orthorhombic B3TiV (131) surface in Cmcm / DFT (PBEsol) / WF 4.61 eV
BeGa2O4 in Pnma, (100) surface / DFT (r2SCAN) / surface energy per unit area 1.64 J/m²